First-principles data

[PET-MAD-S 1.6+D3(BJ) (machine-learned potential)] SbAsF6 in #6 (remark: doubtful: it relaxed to a cell whose proportions differ from the given one's by over 8%): ΔEf = -2.38 eV atom⁻¹